First-principles data

| Crystal | Space group | System | Functional | Remark | Result |
|---|---|---|---|---|---|
| triclinic Ga$_{2}$HgSeTe$_{3}$ | P1 | - | PET-OMat-S (machine-learned potential) | - | lowest optical phonon frequency at Γ (imaginary shown as negative) 39.44 1/cm |
| cubic Nb-W-Cr compound NbWCr$_{2}$ | Fm$\bar{3}$m | lattice fixed to that of VWCr$_{2}$ | LDA | without LO-TO splitting | maximum zone-center phonon frequency (no LO-TO splitting) 326 1/cm |
| orthorhombic Rb-Na-Au-Bi compound RbNaAuBi | Ama2 | - | PBEsol | doubtful | mean electronic dielectric constant ε$_{∞}$ 11.88; isotropically averaged refractive index n(λ → ∞) 3.446 |
| tetragonal Pd-Ni-Ga-Al compound PdNiGaAl | P4mm | - | PBEsol | - | Debye characteristic temperature from elastic data 357.5 K |